The 10 O atoms (those within 4 Å of the defect) at interstitial H (charge -1; as H on metal; nearest metals In at 1.8 Å, In at 2.3 Å, Ga at 3.2 Å, Zn at 3.5 Å and Ga at 3.5 Å) in low-density a-InGaZnO4 model with ρ = 5.53 g·cm⁻³ was studied in DFT (r2SCAN) (remark: not checked against measurements; a learned potential made the glass; usually not the lowest form at this charge; without the cell's charged background, about 0.2 eV higher per unit of positive charge), where its mean initial-state O 1s binding-energy shift (relative to the same atoms without the defect) equals -0.23 eV.